We ran Boltzmann equation in PET-OMat, on a structure that the potential relaxed and DFT didn't on MgNi4O8 (space group R-3m) (temperature: 300) (remark: without scattering by spins) and found that its b-axis lattice thermal conductivity at room temperature (machine-learned interatomic potential, phonon BTE) is 24.07 W/m-K and its κ_ph ∥ c (300 K, BTE, ML potential) is 6.75 W/m-K.
We ran Boltzmann equation in PET-OMat, on a structure that the potential relaxed and DFT didn't on Ca2CoO6Te (space group P21/c) (temperature: 300) (remark: without scattering by spins) and found that its b-axis lattice thermal conductivity at room temperature (machine-learned interatomic potential, phonon BTE) is 3.43 W/m-K and its κ_ph ∥ c (300 K, BTE, ML potential) is 3.90 W/m-K.
We ran Boltzmann equation in PET-OMat, on a structure that the potential relaxed and DFT didn't on Ba3Nb2O7 (space group I4/mmm) (temperature: 300) (remark: without scattering by electrons or spins; metallic, and in good metals electrons carry most of the heat; the lattice part leaves out scattering by electrons, so may be too high) and found that its b-axis lattice thermal conductivity at room temperature (machine-learned interatomic potential, phonon BTE) is 4.58 W/m-K and its κ_ph ∥ c (300 K, BTE, ML potential) is 2.52 W/m-K.
We ran Boltzmann equation in PET-MAD, on a structure that the potential relaxed and DFT didn't on Sn2Te3 (space group R-3m) (temperature: 300) (remark: without scattering by electrons; metallic, and in good metals electrons carry most of the heat; the lattice part leaves out scattering by electrons, so may be too high) and found that its b-axis lattice thermal conductivity at room temperature (machine-learned interatomic potential, phonon BTE) is 3.99 W/m-K and its κ_ph ∥ c (300 K, BTE, ML potential) is 0.65 W/m-K.